DFT results

| formula | theory | result |
|---|---|---|
| MgV2O6(001) (C2/m) deposited on La2O3(0001) (P-3m1) | r2SCAN+rVV10 | work of separation per unit area 1.32 J/m2; shortest interatomic distance across the interface 1.77 Å; interface dipole potential 2.70 eV |
| InOCl on PtO2 | r2SCAN+rVV10 | binding energy E_b 11.2 meV/Å²; d_int 2.92 Å; interface dipole energy -0.0542 eV |